Simulation summary

* antipolar o-HfO2 (Pbca) with Si substituted at 6.25% of the cation sites, lattice-matched to the polar phase's (111) plane under +1% biaxial strain, own minimum-energy orientation, cation disorder from a single Hf30Si2O64 SQS: r2SCAN+rVV10 effective coordination number of Si 4.3, average bond length l_av of Si 1.728 Å, effective coordination number of Hf 6.7, average bond length l_av of Hf 2.138 Å, effective coordination number of O 3.1, average bond length l_av of O 2.087 Å